reaction Mo((CH3)3CN)2Cl2* + BH2* → Mo((CH3)3CN)2Cl* + BH2Cl* on Mo(110) / harmonic transition-state theory on optB88-vdW//rev-vdW-DF2 (remark: the same calculation in rev-vdW-DF2 missed its lab check on barriers) / log10 of the forward rate constant in s⁻¹ at 200 °C, per site at unit coverages 1.7 / log10 of the forward rate constant in s⁻¹ at 300 °C, per site at unit coverages 3.5 / log10 of the forward rate constant in s⁻¹ at 400 °C, per site at unit coverages 4.8 / log10 of the backward rate constant in site⁻¹ s⁻¹ at 300 °C and unit coverages 11.2
the reaction Ru(C6H6)(chd)* → Ru(cyclo[CH2CHCHCHCHCH])(C6H6)* + H* on Ru(0001) precovered with 10.1 H per nm², 1.59 nm² cell, chd: 1,3-cyclohexadiene / harmonic transition-state theory on RPBE//rev-vdW-DF2 (remark: the search may have missed a lower arrangement of the layer; may be too fast, as any rise to the separated fragments isn't counted; the reactant is unbound in this method, so this means little) / log10 of the rate constant of the forward reaction in s⁻¹ at 200 °C 5.5 / log10 of the rate constant of the forward reaction in s⁻¹ at 300 °C 6.7 / log10 of the rate constant of the forward reaction in s⁻¹ at 400 °C 7.6